Calculated properties

Compound	Space group	Case	Functional	Remark	Relaxation energy in charge state +2, from the equilibrium geometry of charge state +1 [eV]	S (q = +2, from the q = +1 geometry)	ħω_eff, charge state q = +2, along the +2/+1 configuration coordinate [meV]	Relaxation energy in charge state +1, from the equilibrium geometry of charge state +2 [eV]	S (q = +1, from the q = +2 geometry)	ħω_eff, charge state q = +1, along the +2/+1 configuration coordinate [meV]
zinc-blende CdTe	F-43m	Ru on Cd's site, net spin 0 μB at charge +2 and 1 μB at charge +1	HISS	such values missed their lab check	0.34	35	9	0.36	35	10